compound, symmetry, functional, shortest distance from Na to its first shell of neighbours [Å], longest distance from Na to its first shell of neighbours [Å]
Na2In2GeS6, #9, DFT-PBE, 2.794, 3.065